Computed values

Task: estimate the DFT (PBEsol) result for half-Heusler zirconium nickel stannide [F-43m] ((001)-plane biaxial strain: +2%, cell clamped out of plane).
Answer: strain energy per atom 14.27 meV per atom and mean in-plane stress σ∥ (positive = tensile) 5.936 GPa

Task: estimate the PBE+D3(BJ) result for Sb2STe2 [P3m1] (ε_biax = -1.2% in the (0001) plane).
Answer: strain energy per atom 2.186 meV per atom and mean in-plane stress σ∥ (positive = tensile) -1.039 GPa

Q: What does MACE-MPA-0 (machine-learned potential) give for ZrTaC2 [R-3m] (-2% uniaxial strain along [0001])?
A: The strain energy per atom is 7.469 meV per atom and the uniaxial stress σ (positive in tension) is -9.864 GPa.

Q: What does PBEsol+D3(BJ) give for 3C-carborundum ([110] axis strained uniaxially by +2.4%)?
A: The strain energy per atom is 8.105 meV per atom and the uniaxial stress σ (positive in tension) is 10.36 GPa.